(101) face of α-cristobalite (SiO2) bearing 4.9 single silanols (≡Si–OH) per square nanometre, reaction O-SiH(NMe2)2* + MeOH → O-SiH(NMe2)(OMe)* + HNMe2 (co-reactant's ligand exchange; following O-H* + SiH(NMe2)3 → O-SiH(NMe2)2* + HNMe2; the grafted Si is bonded to one O of the surface), 1.63 nm² cell by r²SCAN+rVV10 → product bond length r(Si–O) for the newly formed bond 1.67 Å, product bond length r(H–O) for the newly formed bond 0.97 Å